{"compound": "a-SiO2 with a surface OH coverage of 4.1 per nm²", "system": "reaction O-[C3H9Si]* + Hf(MeCp)2Me2 → O-Hf(MeCp)2Me* + [C3H9Si]Me (Hf(MeCp)2Me2 = dimethylbis(methylcyclopentadienyl)hafnium) at a full inhibitor layer of (dimethylamino)trimethylsilane (bound by SiMe3(NMe2) + H* → SiC3H9* + C2H7N; 2.8 per nm²), A = 1.45 nm², P = 10 Pa", "method": "transition-state theory on HSE06-D3(BJ)//r²SCAN+rVV10", "remark": "not checked against measurements; a higher saddle may lie on the way; one patch of a glass that a learned potential made; the slab has a lower form; with estimated vibrations", "lg(r_net / s⁻¹) per site, competing pathways excluded, T = 150 °C": -33.4, "lg(r_net / s⁻¹) per site, competing pathways excluded, T = 250 °C": -27.4, "lg(r_net / s⁻¹) per site, competing pathways excluded, T = 350 °C": -23.4}